Computed values

Q: What does GGA-PBEsol give for SrCa3Au4P4 in C2/m?
A: The G$_{Hill}$ is 38.11 GPa, the Hill Young's modulus E$_{H}$ is 97.88 GPa, the maximum zone-centre phonon frequency ω$_{max}$ of the modelled cell is 326.4 1/cm, the excess enthalpy over a mechanical mixture of P63/mmc SrAuP and P63/mmc CaAuP is 4.365 meV atom⁻¹, the Poisson's ratio (Hill) is 0.284 and the aggregate compressional wave velocity V$_{P}$ is 4.121 km/s.

Q: What does r2SCAN+D3(BJ) give for K3AuI2 in I4/mmm?
A: The ΔH$_{f}$ is -1.3 eV atom⁻¹.

Q: What does GGA-PBEsol give for orthorhombic CoPt$_{3}$O$_{6}$ in Cmmm, #65 (remark: not the ground state)?
A: The atomic volume is 11 Å^3/atom.

Task: estimate the GGA-PBEsol result for trigonal SrCoO$_{6}$Cl in P312, #149.
Answer: Θ$_{D}$ (elastic) 539.3 K

Task: estimate the GGA-PBEsol result for trigonal CaSnF$_{6}$ in P312, #149 (P = 8 GPa).
Answer: atomic volume 13 Å^3/atom

Q: What does MACE-MPA-0 (machine-learned potential) give for trigonal GeZr$_{2}$C$_{3}$ in P3m1, #156?
A: The C$_{11}$ is 197.7 GPa, the C$_{12}$ is 107.2 GPa, the C$_{13}$ is 112.8 GPa, the C$_{33}$ is 265.3 GPa and the C$_{44}$ is -58.78 GPa.

Task: estimate the HSE result for In2GaAs2Sb in P3m1.
Answer: DOS near E$_{F}$ (about ±0.2 eV) 0.036 states/eV per atom

Q: What does GGA-PBEsol give for rhombohedral CsLaSeTe in R3m, #160?
A: The hole eff. mass (directional harmonic avg.) is 0.537 m₀, the G$_{Hill}$ is 16.63 GPa, the Hill Young's modulus E$_{H}$ is 42.21 GPa, the C$_{11}$ is 53.71 GPa and the C$_{12}$ is 16.96 GPa.

Task: estimate the r²SCAN result for rhombohedral ordered PtSi$_{0.75}$Ge$_{0.25}$ in R3m, #160.
Answer: ΔH$_{f}$ -0.5 eV atom⁻¹

Task: estimate the GGA-PBEsol result for ScHfMo4 in F-43m.
Answer: calculated band gap E$_{g}$ 0.0 eV

Task: estimate the GGA-PBEsol result for ScTiAg4Al2 in P4/mmm.
Answer: electrical resistivity at 300 K 21 micro-ohm cm

Task: estimate the GGA-PBEsol result for tetragonal ordered LiCl$_{0.5}$I$_{0.5}$ in I$\bar{4}$2d, #122 (under biaxial strain of +3% in the (001) plane, other dimensions fixed).
Answer: low-frequency dielectric constant 6

Q: What does G0W0+BSE give for monoclinic CdCl$_{3}$ in C2, #5?
A: The exciton binding energy (lowest direct state) is 3.170 eV, the energy of the first bright exciton is 5.468 eV and the BSE refractive index at 589 nm is 1.724.

Task: estimate the r²SCAN result for cubic TaCoSi in F$\bar{4}$3m, #216.
Answer: calculated lowest direct bandgap 1.903 eV

Task: estimate the PBEsol+U result for rhombohedral LuCuO$_{2}$ in R$\bar{3}$m, #166.
Answer: calculated lowest direct bandgap 3.110 eV

Q: What does HSE give for cubic YRhTe in F$\bar{4}$3m, #216?
A: The calculated lowest direct bandgap is 0.879 eV.

Q: What does GGA-PBEsol give for trigonal ordered Mg$_{0.5}$Zn$_{0.5}$O in P$\bar{3}$m1, #164 (under uniaxial strain of +0.5% in the [0001] direction)?
A: The wavenumber of the lowest-lying optical phonon at the Brillouin zone centre (negative if imaginary) is 81.58 1/cm, the average lattice thermal conductivity at 300 K is 6.115 W/(m K), the κ$_{L}$ perpendicular to c at 300 K is 7.349 W/(m K), the lattice contribution to the c-axis thermal conductivity at 300 K is 3.648 W/(m K) and the isotopically pure lattice thermal conductivity κ$_{pure}$ at 300 K, averaged over x, y and z is 6.234 W/(m K).

Task: estimate the HSE result for cubic RuZnGaAl in F$\bar{4}$3m, #216.
Answer: wavenumber of the lowest-lying optical phonon at the Brillouin zone centre (negative if imaginary) 98.94 1/cm

Q: What does B3LYP give for W3MoS5Se3 in P3m1?
A: The calculated band gap E$_{g}$ is 1.5 eV.

Task: estimate the r²SCAN result for triclinic MgZn$_{3}$Ge$_{4}$As$_{8}$ in P1, #1.
Answer: atomic volume 23 Å^3/atom

Q: What does GGA-PBEsol give for rhombohedral In$_{7}$PAs$_{4}$Sb$_{2}$ in R3m, #160?
A: The C$_{44}$ is 21.44 GPa, the Poisson's ratio (Hill) is 0.304, the empirically predicted hardness H$_{V}$ is 3.529 GPa, the aggregate compressional wave velocity V$_{P}$ is 3.878 km/s, the transverse acoustic velocity v$_{T}$ in polycrystalline form is 2.056 km/s and the Θ$_{D}$ (elastic) is 221.2 K.

Q: What does GGA-PBEsol give for orthorhombic La$_{2}$Ag$_{3}$Si in Pmm2, #25?
A: The atomic volume is 23 Å^3/atom.

Q: What does HSE give for Sc2SiGeO7 in Cm (remark: doubtful: it includes the strain energy of another functional's geometry)?
A: The excess enthalpy over a mechanical mixture of C2/m Sc$_{2}$Si$_{2}$O$_{7}$ and C2/m Sc$_{2}$Ge$_{2}$O$_{7}$ is 4.721 meV atom⁻¹.

Task: estimate the PET-MAD-S 1.6 (machine-learned potential) result for Pt2CuAl in Pmmm (remark: without LO-TO splitting).
Answer: top zone-centre optical mode 299 1/cm